Calculated properties

compound & space group & case & theory & result \\
\hline
Zn8Ni9Ca2 & R-3m, #166 & - & r2SCAN & volume 14 Å³ per atom \\
τ4-Al3FeSi2 & Pbcn, #60 & (110) slab & r2SCAN & adsorption energy of whole NH3 in r2SCAN -1.11 eV \\
RhEr2Si3 & P6_3/mmc, #194 & (10-11) slab & r²SCAN+rVV10 & work function 3.9 eV \\
Al2Ac & I4_1/amd, #141 & (110) slab & r2SCAN & work function 3.4 eV \\